Formula & Symmetry & System & Method & Remark & Result \\
\hline
Zn₈SnGe₃O₁₆ & Cm & - & DFT-PBEsol & doubtful & mean high-frequency relative permittivity 4.869; zero-frequency electronic refractive index (directional average) 2.207 \\
BaCo₂B₂ & I4/mmm & - & MACE-MPA-0 (machine-learned potential) & - & lowest zone-centre optic mode frequency (negative when imaginary) 87.03 1/cm \\
YIn₂GaN₄ & P-42m & using the YScIn₂N₄ cell parameters & TM & - & calculated energy gap 0.45 eV \\
TiW₄ & I4/m & - & DFT (r2SCAN) & - & V/N 15.8 Å^3/atom \\
CaPdF6 & Fm-3m & - & SevenNet-l3i5 (machine-learned potential) & - & G_H 17.74 GPa; Hill-averaged Young's modulus 48.77 GPa; elastic constant C11 140.0 GPa; elastic constant C12 26.97 GPa; elastic constant C44 5.97 GPa; ν_VRH 0.374 \\
Li2Cu & I4/mmm & - & DFT-PBEsol & - & lowest zone-centre optic mode frequency (negative when imaginary) 218.7 1/cm; phonon-limited in-plane resistivity ρ_ab at 300 K 7.049 uOhm cm; phonon-limited resistivity along the c axis at 300 K 13.39 uOhm cm; total EPC strength λ 0.398; mean free path l_e of conduction electrons at 300 K 10.82 nm \\
Y₃Ge₂ & R-3m & - & r2SCAN+D3(BJ) & - & formation energy per atom -0.63 eV/atom \\
gray tin (tin) & - & -2.4% isotropic strain within the (001) plane & hybrid DFT (HSE06) & - & density of states N(E) averaged over approximately E_F ± 0.2 eV 0.007 states/eV per atom; energy difference ΔE with respect to the unstrained lattice 9.820 meV per atom; average in-plane stress (tensile positive) -1.890 GPa \\
Cr₂MoRh₉ & P-3m1 & - & DFT (r2SCAN) & - & calculated energy gap 0.00 eV \\
Ti3NiRh2 & P4/mmm & on the lattice of Ti3IrRh2 & DFT (r2SCAN) & - & calculated energy gap 0.00 eV \\
BeCd₄Se₅ & R3m & - & PET-MAD-S 1.6 (machine-learned potential) & - & formation energy per atom -0.73 eV/atom \\
TaPd₂Zn & P4/mmm & - & r2SCAN+rVV10 & - & formation energy per atom -0.45 eV/atom \\